cubic GaV4S8 (210) / PBEsol / work function 5.2 eV
Mn2Ru2Al (001) (I4/mmm, No. 139) / r²SCAN / work function 3.8 eV
hexagonal Mn3Ge (P63/mmc), (10-10) surface / r²SCAN / work function 4.5 eV
FeCo3 (111) (P4/mmm, No. 123) / r²SCAN / work function 4.9 eV
Nb4V3Mn11 (109) (P4/mmm, No. 123) / r²SCAN / work function 4.5 eV
SrSbAs2 (001) (C2/m, No. 12) / r²SCAN+rVV10 / work function 3.0 eV
Mn4CuAl4Ge (P4/m), (211) surface / r²SCAN / work function 4.5 eV
Mo2MnB4 (017) (Immm, No. 71) / r²SCAN / work function 4.5 eV